Computed values

Compound & System & Theory & Remark & Thermochemical reaction threshold ΔE(0 K) [eV] \\
\hline
gas-phase dissociative electron attachment e⁻ + AlMe(NEt2) → Al(NEt2) + CH3⁻ & - & B2GP-PLYP-D3(BJ)//ωB97X-D3(BJ) & not checked against measurements & 1.70 \\
the gas-phase dissociative ionization e⁻ + NMe2Pr → CH2NMe2⁺ + C2H5 + 2 e⁻ & parent molecule: N,N-dimethylpropylamine & CCSD(T)//ωB97X-D3(BJ) & - & 8.86 \\
gas-phase dissociative electron attachment e⁻ + iPrCpH → iPrCp + H⁻ & parent molecule: 1-isopropylcyclopentadiene & B2GP-PLYP-D3(BJ)//ωB97X-D3(BJ) & not checked against measurements & 2.85 \\
gas-phase EI fragmentation pathway SiHClBrI + e⁻ → SiClBrI + H⁺ + 2e⁻ & - & CCSD(T)//ωB97X-D3(BJ) & not checked against measurements & 17.34 \\